r²SCAN+U predicts that CoZnTeO6 [#163] has an ω_max of 720 cm-1, a maximum ω_LO(Γ) of 711 cm-1, a mean vibrational frequency of 401 cm-1, a Debye temperature from the mean lattice vibrational frequency of 770 K, a largest frequency gap in the phonon band structure of 20 cm-1 and a ZPVE of 74.7 meV atom⁻¹.

r2SCAN gives Ru4BiY3O14 [#166] (remark: may be too low, without LO-TO splitting) an ω_max of 700 cm-1.